Compound  System  Theory  Remark  Result
sublimation Mg2(C8H11N2)2(tBu)2(s) → Mg2(C8H11N2)2(tBu)2(g) (C8H11N2 has SMILES CC(C)N=Cc1ccc[n-]1)  molecular crystal, space group P-1, Z = 1 in the primitive cell  rev-vdW-DF2  this method missed its lab check on differences between like compounds; probably too high, as the crystal has no thermal expansion or disorder  Δ_subS at 298 K and 1 bar 283 J/(mol K)
calcium-doped ZnO, rocksalt phase, doping level 16.7% of cation sites  zero external stress, random alloy modelled by one Zn₄₀Ca₈O₄₈ SQS  HSE06 on r2SCAN+rVV10 geometries  this method missed its lab check  calculated E_gap (counting any defect levels) 3.20 eV